With r2SCAN+D3(BJ), we obtain for Bi2SbAsSe2Te4 (Pm) a mean atomic volume of 31.0 A^3/atom.